According to transition-state theory on r2SCAN+rVV10 (no better than guessing on published processes), the initial uptake of bis(ethylcyclopentadienyl)ruthenium after the inhibitor bis(dimethylamino)dimethylsilane (100 Pa; a layer with a one-molecule gap in each cell wherever it stays) on clean (0001) surface of ruthenium in comparison with amorphous SiO₂ bearing 4.1 OH per square nanometer (at 10 Pa precursor) (remark: this method missed its lab check on sticking probabilities; first steps on ideal surfaces, not a film's selectivity; one patch of a glass that a learned potential made; the slab has a lower form; this approach missed its lab check on selectivity; uptake on Ru(0001) may be too high; uptake on SiO2 may be too high) has a log10 of the uptake rate on Ru(0001) over that on SiO2 (150 °C) of 27.9, a log10 of the uptake rate on Ru(0001) over that on SiO2 (250 °C) of 23.3 and a log10 of the uptake rate on Ru(0001) over that on SiO2 (350 °C) of 19.9.